DFT results

Within LDA, a Mo dopant on a Ta site (Mo<sub>Ta</sub>) in AgTaO<sub>3</sub> (R-3c, rhombohedral) (on 1 of 8 sublattice sites) (remark: doubtful) is found to have a total spin moment m<sub>s</sub> of the cell of 0.332 Bohr magnetons and a max. atomic spin moment m<sub>s</sub> of 0.130 Bohr magnetons.
Within GGA-PBEsol, a HgMgTe<sub>2</sub>(11-20) slab (R3m, rhombohedral) (6.9 Å slab) is found to have an ionization potential of 5.25 eV.
A Zn dopant on a Co site (Zn<sub>Co</sub>) in B20 CoGe (on 1 of 16 sublattice sites) was studied in GGA-PBE (remark: doubtful: the moment doesn't fit the electron count, so bands are partly filled on this k-mesh), where its total spin moment m<sub>s</sub> of the cell equals 0.622 Bohr magnetons and its max. atomic spin moment m<sub>s</sub> equals 0.073 Bohr magnetons.
Within GGA-PBEsol, a RuNi<sub>2</sub>Al<sub>3</sub>(100) slab (Cmmm, orthorhombic) (4.0 Å slab) is found to have a workfunction of 4.76 eV.